DFT results

| Formula | Functional | net adsorbate charge (Bader partitioning of the electron density) [e] | ΔWF on adsorption, 1.59 nm² per adsorbate [eV] | Highest-frequency harmonic mode of the adsorbate [cm-1] |
|---|---|---|---|---|
| cyclo[C(C(C)(CH₃))CCC(CH₂)CHCH]* on Ru(0001) | rev-vdW-DF2 | -1.13 | -0.60 | 3083 |